[GGA-PBEsol] Hf2NbCN2 in I4mm, (110) surface, 4.5 Å film: surface formation energy = 1.74 J/m²